[r2SCAN] Fr2CdSe2 (Ibam, orthorhombic), neutral hydrogen interstitial, 30-atom supercell, referenced to the pure elements: defect formation energy = 2.06 eV
[PET-OMat-S (machine-learned potential)] TiMo3C2N2 (P3m1, trigonal), neutral hydrogen interstitial, 32-atom supercell, referenced to the pure elements: defect formation energy = 0.16 eV
[PET-OMAD-S (machine-learned potential)] PtCu2Al (P4/mmm, tetragonal), neutral copper-on-platinum antisite defect, 32-atom supercell, referenced to the pure elements: defect formation energy = 1.33 eV
[r2SCAN] NbOsSb (F-43m, cubic), neutral osmium-on-antimony antisite defect, 24-atom supercell, referenced to the pure elements: defect formation energy = 3.72 eV
[r2SCAN] InGa3AlN5 (R3m, rhombohedral), neutral missing gallium atom (site 1 of 3), 40-atom supercell, referenced to the pure elements: defect formation energy = 6.93 eV
[r2SCAN] Sc3CoIn2 (P4/mmm, tetragonal), neutral missing cobalt atom, 24-atom supercell, referenced to the pure elements: defect formation energy = 1.54 eV
[r2SCAN] Pd5Si (Cmcm, orthorhombic), neutral missing silicon atom, silicon-rich, 36 atoms/cell: defect formation energy = 2.34 eV
[SevenNet-l3i5 (machine-learned potential)] TiNi2Si2 (I4/mmm), neutral Ti-on-Si antisite, 25-atom cell, from the pure elements: defect formation energy = 1.73 eV
[r2SCAN+rVV10] quadruple perovskite Fe4Cu3CdO12, neutral copper-on-iron antisite defect, 40-atom supercell, referenced to the pure elements (remark: doubtful: it includes the strain energy of another functional's geometry): defect formation energy = 2.64 eV
[r2SCAN+SOC] AuCu2GaS4 (I-42m, tetragonal), neutral sulfur-on-gold antisite defect, 32-atom supercell, referenced to the pure elements (remark: doubtful: it includes the strain energy of another functional's geometry): defect formation energy = 1.37 eV
[r2SCAN] ScPd4CuGa2 (P4/mmm), neutral Cu vacancy, 32-atom cell, from the pure elements: defect formation energy = 0.62 eV
[BEEF-vdW] Ca2Zn4Ga3Si (P-4m2, tetragonal), neutral missing zinc atom (site 3 of 3), 30-atom supercell, referenced to the pure elements (remark: doubtful: it includes the strain energy of another functional's geometry): defect formation energy = 0.10 eV
[r2SCAN] ZrTaV4 (F-43m, cubic), neutral missing vanadium atom, 24-atom supercell, referenced to the pure elements: defect formation energy = 2.23 eV
[r2SCAN+SOC] Hg2Zn4SeTe5 (P3m1, trigonal), neutral missing tellurium atom (site 2 of 5), 48-atom supercell, referenced to the pure elements (remark: doubtful: it includes the strain energy of another functional's geometry): defect formation energy = 1.80 eV
[PET-OMAD-S (machine-learned potential)] YIn2SnSe4 (P2/m, monoclinic), neutral selenium-on-tin antisite defect, 32-atom supercell, referenced to the pure elements (remark: doubtful: the cell's symmetry or starting geometry may have kept it from a lower structure): defect formation energy = 1.49 eV
[HSE06] Zr7CN6 (C2/m, monoclinic), neutral missing zirconium atom (site 3 of 4), 42-atom supercell, referenced to the pure elements (remark: doubtful: it includes the strain energy of another functional's geometry): defect formation energy = 3.10 eV
[OFR2] Hf2GeAs3 (P-4m2, tetragonal), neutral missing germanium atom, 24-atom supercell, referenced to the pure elements (remark: doubtful: it includes the strain energy of another functional's geometry): defect formation energy = 0.27 eV
[PET-MAD-S 1.6 (machine-learned potential)] Ba2MgZn3Al4 (P-4m2, tetragonal), neutral missing barium atom, 30-atom supercell, referenced to the pure elements: defect formation energy = 3.21 eV
[r2SCAN] Zr2Ir (I4/mcm), neutral Ir interstitial, 24-atom cell, Zr-rich: defect formation energy = 2.26 eV
[HSE06] YSc4AlN6 (Pm, monoclinic), neutral missing nitrogen atom (next to 6 Sc), 24-atom supercell, referenced to the pure elements (remark: doubtful: it includes the strain energy of another functional's geometry): defect formation energy = 4.06 eV
[optPBE-vdW] Ge4Si (Cm, monoclinic), neutral missing germanium atom (site 5 of 8), germanium-rich, 50 atoms/cell (remark: doubtful: it includes the strain energy of another functional's geometry): defect formation energy = 2.24 eV
[r2SCAN+SOC] MgZrPd (P31m, trigonal), neutral missing magnesium atom, 27-atom supercell, referenced to the pure elements (remark: doubtful: it includes the strain energy of another functional's geometry): defect formation energy = 0.26 eV
[MACE-MPA-0 (machine-learned potential)] Sc7CoCl12 (R-3, rhombohedral), neutral interstitial chlorine, 40-atom supercell, referenced to the pure elements: defect formation energy = -1.16 eV
[HSE06] Hf3Ta4C7 (P1, triclinic), neutral missing carbon atom (site 5 of 7), 42-atom supercell, referenced to the pure elements (remark: doubtful: it includes the strain energy of another functional's geometry): defect formation energy = 1.28 eV